| Compound | Case | Method | Remark | Result |
|---|---|---|---|---|
| clean Si(001)-(2×1) surface | reaction SiH3Cl(g) → SiH2Cl* + H* (dissociative adsorption) at facing atoms of two dimer rows (bare Si and bare Si), in-plane supercell area of 2.36 nm² | HSE06-D3(BJ)//r²SCAN+rVV10 | not checked against measurements | initial-state adsorption energy ΔE_ads (negative if energetically favourable) -0.60 eV |
| a-SiO2 surface, OH coverage 4.1 nm⁻² | etch step (*O)3Si(OH) + HI(g) → (*O)3SiI + H2O(g) (HI replacing OH), Si site with initial Si–O bond lengths of 1.59, 1.61, 1.64 and 1.65 Å, cell area 1.45 nm² | RPBE//r²SCAN+rVV10 | not checked against measurements; one patch of a glass that a learned potential made; one site of one small amorphous model; the surface is metastable, as it has a lower form | initial-state adsorption energy E_ads (negative values indicate binding) -0.05 eV; net reaction energy including product desorption, relative to the separated reactants 0.75 eV; reaction energy to the adsorbed products, referenced to the separated reactants, excluding desorption 0.52 eV; desorption energy (E_des) of the gas-phase product 0.23 eV |